Calculated properties

aqueous cleavage of the Si-O bond of Si(OH)2F-OH by F⁻ with NH4⁺, associative route in 1 M pre-associated etchant with 3 extra explicit solvent waters; ωB97M-V/C-PCM//B3LYP-D4 (remark: this method missed its lab check; a structure keeps a stray imaginary mode); Gibbs energy of the second intermediate relative to the separated reactants (adduct, 25 °C) 35.7 kJ/mol
a-In-Ga-O (cation ratio In:Ga = 1:2), O atom (of a hydroxyl; neighbours Ga at 1.95 Å (which has 5 O), Ga at 2.06 Å (5 O), In at 2.39 Å (6 O); H at 0.973 Å; 0.97 Å from the defect) at interstitial H (charge +1; as a hydroxyl; nearest metals Ga at 2.3 Å, Ga at 2.4 Å, In at 2.8 Å, Ga at 3.0 Å and Ga at 3.0 Å); r²SCAN (remark: not checked against measurements; a learned potential made the glass; without the cell's charged background, about 0.2 eV higher per unit of positive charge; with the core hole its sign may differ); initial-state O 1s binding-energy shift (relative to its element's mean in the defect-free film) 1.03 eV; initial-state O 1s binding-energy shift (relative to the same atom without the defect) 1.88 eV